{"formula": "Ta5Mo(010) surface", "sg": "Cmmm, No. 65", "case": "thickness t = 6.9 Å", "xc": "LDA", "remark": "doubtful: it includes the strain energy of another functional's geometry", "specific surface energy [J/m²]": 2.79}
{"formula": "HfTiGe4", "sg": "C2/m", "case": "(110) surface, 8.9 Å film", "xc": "PET-OMat-S (machine-learned potential)", "specific surface energy [J/m²]": 1.01}